First-principles data

- orthorhombic CaIr2B2 [Fddd]: DFT-PBE density 9.97 g/cm³, energy above competing phases -91 meV/atom, cohesive energy 6.49 eV/atom, states at Fermi level 0.16 per eV per atom